rev-vdW-DF2 predicts that hexagonal AsSb in P6_3/mmc has an E_f of 0.12 eV/atom.

r²SCAN gives tetragonal TaZn in P4/nmm an E_f of 0.19 eV/atom.